Fe₄RuTi₅ in No. 123, (110)-oriented surface, d_slab = 8.3 Å / LDA (remark: doubtful: it includes the strain energy of another functional's geometry) / γ_surf: 3.08 J/m²
Ga₂LaPdSi in No. 44, (100)-oriented surface, d_slab = 12.5 Å / PBEsol / γ_surf: 1.29 J/m²
Ru5Rh in P-6m2, (11-20) surface, 8.1 Å film / PBEsol / γ_surf: 3.75 J/m²
NiSb2 in Pa-3, (001) surface, 12.4 Å film / r²SCAN+rVV10 / γ_surf: 0.86 J/m²